DFT-PBE run on Ta2CoNiSi2 (R3m), neutral vacancy on the Co sublattice (V_Co), 24-atom supercell, referenced to the pure elements (remark: doubtful: it includes the strain energy of another functional's geometry) finished: energy of formation = 0.33 eV
DFT-PBE run on GeC (Imm2), neutral H at an interstitial site (H_i), Ge-rich limit, 30-atom supercell finished: energy of formation = 0.02 eV